Compound	Space group	Functional	Density ρ [g/cm3]	E_compound − E_competing phases [meV atom⁻¹]	E_coh [eV/atom]
FHfN	R-3m, rhombohedral	r2SCAN+rVV10	10.26	38	6.98